PET-OMat-S (machine-learned potential) predicts that Zr3Ge in Pm-3n has a longitudinal speed of sound in a polycrystal of 4.503 km/s, a transverse speed of sound in a polycrystal of 2.156 km/s and an elastic Debye temperature of 263.0 K.
HSE06 predicts that BaSb3 in P21/c has an onset of strong absorption (10 per μm) of 1.321 eV, a reflectance at 589 nm of 45.41 %, a refractive index at 589 nm of 4.132, an extinction coefficient at 589 nm of 1.986, a refractive index at 193 nm of 0.919 and an extinction coefficient at 193 nm of 1.969.
MACE-MPA-0 (machine-learned potential) predicts that In2B3N5 in I-4m2 has a volume of 9.1 Å³/atom.
PBEsol predicts that Ti3Mo2Al in P4/mmm (under 8 GPa) has a calculated band gap of 0.00 eV.
r2SCAN gives WIr in Cmmm (+1.5% shear strain between [001] and [100]) a mean distance to the nearest neighbour of 2.666 Å, a shortest distance from Ir to its first shell of neighbours of 2.669 Å and a longest distance from Ir to its first shell of neighbours of 2.787 Å.
r2SCAN predicts that ordered Sc2AgIn0.5Al0.5 in R-3m has a volume of 20.7 Å³/atom.
r2SCAN gives SrV2O4 in Cmcm a net moment of 0.57 μB/atom.
PBEsol predicts that BaFe4InO7 in F-43m (remark: not the ground state) has an energy of formation of -1.46 eV/atom.
PET-OMAD-S (machine-learned potential) predicts that Sr3Sc2O6 in I4/mmm (under +6.75% shear between [100] and [001]) has an energy relative to the unstrained cell of 9.521 meV/atom and a shear stress of 3.181 GPa.
MACE-MPA-0 (machine-learned potential) predicts that ScSb3Se6 in R-3m (remark: doubtful: it includes the strain energy of another functional's geometry) has an energy of formation of -0.60 eV/atom.
AM05 gives a freestanding sheet of SnInBiTe4 (ε = +3% along the shortest lattice translation, zero transverse strain) (remark: doubtful) an electron affinity of 4.71 eV.
PET-OMAD-S (machine-learned potential) gives Sr4CaZn in P4/mmm an energy of formation of -0.04 eV/atom.
r2SCAN predicts that La5SbBi4 in I4/m (-1% uniaxial strain along [001]) has a calculated band gap of 0.00 eV.
HSE06 predicts that Al4SiC4 in P63mc (under 4.5 GPa) has a lattice constant a of 3.245 Å, a lattice constant c of 21.49 Å, a density of 3.120 g/cm³, a mean distance to the nearest neighbour of 1.920 Å, a shortest distance from Al to its first shell of neighbours of 1.892 Å and a longest distance from Al to its first shell of neighbours of 2.126 Å. When Al4SiC4 (hexagonal, P63mc) at ambient pressure is measured, the density is 3.03 g/cm³. When Al4SiC4 (hexagonal, P63mc) at ambient pressure is measured, a = 3.281, c = 21.67 Å (XRD).
LDA predicts that Sr2AsCl in R-3m (remark: without LO-TO splitting) has a top optical phonon of 170 cm-1.
vdW-DF2 gives Ga2SSeTe in Cm (remark: without LO-TO splitting) a top optical phonon of 276 cm-1.
PBEsol predicts that AuSb in P21/m has a volume of 21.9 Å³/atom.
MACE-MPA-0 (machine-learned potential) gives V2Cu in Fmmm (+0.8% biaxial strain in the (001) plane) an energy relative to the unstrained cell of 1.236 meV/atom and a mean in-plane stress, positive in tension of 1.895 GPa.
r2SCAN+D3(BJ) gives ordered PtS0.2Se1.6Te0.2 in P3m1 (ε_biax = +1.5% in the (0001) plane) a lattice constant a of 3.801 Å, a lattice constant c of 25.07 Å, a density of 9.357 g/cm³, a mean distance to the nearest neighbour of 2.530 Å, a shortest distance from Pt to its first shell of neighbours of 2.465 Å and a longest distance from Pt to its first shell of neighbours of 2.622 Å.
r2SCAN gives TiNbCu8 in P4/m a density of states within about 0.2 eV of the Fermi level of 0.562 states/eV per atom.
r2SCAN predicts that ZrSi2 in Cmcm (+1.5% [100] uniaxial strain) has a calculated band gap of 0.00 eV. In the lab, unstrained ZrSi2 (Cmcm) shows a band gap of 0 eV (metallic, no gap).
PBEsol predicts that CaCo3SiGe3O12 in R-3 (remark: without LO-TO splitting) has a top optical phonon of 710 cm-1.
MACE-MPA-0 (machine-learned potential) gives Sb3AuO6 in P2/m (remark: without LO-TO splitting) a top optical phonon of 530 cm-1.
r2SCAN predicts that WIr7 in Fm-3m has a volume of 14.4 Å³/atom.